DFT results

* vitreous GeSe2, reaction Se-Se + HBr → Se-Br + H-Se of one molecule with one Se-Se bond, at one 2.34 Å bond picked as typical, with the attacked Se bonded to 1 Se and 1 Ge, and the leaving Se to 1 Se and 1 Ge at an angle of 102° to the bond, before the molecule comes: r2SCAN+rVV10 (remark: a learned potential made the glass) partial charge of the attacked selenium from Bader analysis -0.24 e, QTAIM charge of the leaving Se atom -0.22 e